First-principles data

(101) face of α-cristobalite (SiO2) bearing 4.9 single silanols (≡Si–OH) per square nanometre, reaction O-AlMeCl* + H → O-AlCl* + CH4 (ligand's removal by a hydrogen atom; following O-H* + AlMe2Cl → O-AlMeCl* + CH4; the grafted Al is bonded to one O and one OH of the surface), 1.63 nm² supercell by transition-state theory on RPBE//r2SCAN+rVV10 (remark: not checked against measurements) => log10 of the rate of crossing the barrier in s⁻¹ (from the gas at 1 Torr, per free site, 100 °C) -7.4, log10 of the rate of crossing the barrier in s⁻¹ (from the gas at 1 Torr, per free site, 200 °C) -4.7, log10 of the rate of crossing the barrier in s⁻¹ (from the gas at 1 Torr, per free site, 300 °C) -2.9, log10 of the rate of crossing the barrier in s⁻¹ (from the gas at 1 Torr, per free site, 400 °C) -1.7